CoMn₃O₄ in Pm, No. 6 was studied in r2SCAN+U, where its density ρ equals 4.61 g/cc and its energy relative to competing phases equals 26 meV per atom. LiFeS₂ in I4̄2d, No. 122 was studied in r2SCAN+rVV10, where its density ρ equals 2.71 g/cc and its cohesive energy of the solid equals 4.11 eV/atom. Within r2SCAN, contact part, Fe₃V₂O₁₀ in P1̄, No. 2 (element: Fe) is found to have a Fe contact hyperfine field Bc of 28.3 T. Experimentally, Cs2HfCl6 (Fm-3m) has a density of 3.9 g/cm³ (single crystal). Within r2SCAN+U, vacancy-ordered double perovskite Cs₂HfCl₆ is found to have a density ρ of 3.78 g/cc and an energy relative to competing phases of -125 meV per atom.